Simulation summary

[PBEsol on HSE06 geometries] α-GaN, defect pair of a gallium-site vacancy and hydrogen at an interstitial site, charge 0, spin 1, about Cs symmetry, nucleus: Ga with 4 N at 1.89 to 1.98 Å, 4.7 Å from the atom with the most spin: quadrupole coupling eQVzz/h of ⁶⁹Ga = -17.0 MHz, net spin on the atom (in its Voronoi cell) = 0.004 electrons
[r2SCAN on HSE06 geometries] InGaZnO4 [P2/m], W on In's site next to a vacancy of In, Ga and Zn ordered in rows, charge +1, spin 1/2, on the In site with 6 O at a mean 2.19 Å and the In site with 6 O at a mean 2.19 Å, about C1 symmetry, nucleus: Ga with 5 O at 1.87 to 2.16 Å, 4.78 Å from the atom with the most spin: quadrupole coupling eQVzz/h of ⁶⁹Ga = 7.44 MHz, net spin on the atom (in its Voronoi cell) = 0.000 electrons